Computed values

crystal, symmetry, system, theory, result
ordered InP0.5As0.5, #156, -, PBEsol, V/N 26.6 Å³ per atom
VMoW2S8, #25, -, GFN1-xTB (tight binding), B_0 53 GPa
ordered ScIn0.5Ga0.5S3, #146, -, SevenNet-l3i5 (machine-learned potential), G_VRH 23.10 GPa; aggregate Young's modulus Y (VRH) 62.55 GPa; C11 109.7 GPa; C12 61.23 GPa; C13 48.39 GPa; C33 106.8 GPa
Hf2LaNaO6, #38, -, MS2, "calculated direct gap E_g,dir 4.181 eV"
Hg2BaSi2S7, #7, in the unit cell of BaHg2Si2Se7, PBEsol, mean distance to the closest neighbouring atom 2.282 Å; mean first-shell distance at the S site 2.218 Å
SnZrBa2Se6, #123, -, PBE, V/N 30.9 Å³ per atom
Nb2TaSrC6, #8, -1.2% isotropic strain within the (010) plane, PBE, density of states within about 0.2 eV of the Fermi energy 0.388 states/eV per atom; strain energy per atom 2.638 meV atom⁻¹; half-trace of the in-plane stress tensor (compression negative) -2.724 GPa
ordered MoS1.5Te0.5, #156, uniaxially strained by +0.75% along [0001], PET-OMat-S+D3(BJ) (machine-learned potential), strain energy per atom 0.185 meV atom⁻¹; uniaxial normal stress (compression negative) 0.404 GPa